Computed values

fluorinated MgO(111), with 13.1 bridging F per nm², surface Mg atom (bonded to 3 F and 3 O; 1.0 Å below the surface's top heavy atom; one of 12 alike) | HSE06 ΔSCF on r2SCAN+rVV10 geometries (remark: its lab check passed, but had no case like this; its calibration, in a metal, may not carry over) | Mg 2p3/2 BE (vs. E_vac, one-point calibration to experiment): 56.84 eV